GdBiO3 (R-3, #148) by r²SCAN => net magnetic moment 0.00 μB per atom
Mg2NiO3 (Immm, #71) by r2SCAN+U => net magnetic moment 0.00 μB per atom